According to DFT (LDA), InGaAlN<sub>3</sub> (P3m1) has a volume of 12 Å³/atom.

According to SevenNet-0 (machine-learned potential), ordered Ba<sub>0.5</sub>Sr<sub>0.5</sub>ZrO<sub>3</sub> (Pmm2) has a volume of 15 Å³/atom.

According to MACE-MPA-0 (machine-learned potential), ordered W<sub>0.5</sub>Mo<sub>0.5</sub> (Ama2) (under biaxial strain of +1.6% in the (010) plane) has a volume of 16 Å³/atom.

According to DFT (LDA), YSc<sub>2</sub>N<sub>3</sub> (P2<sub>1</sub>/m) has a volume of 12 Å³/atom.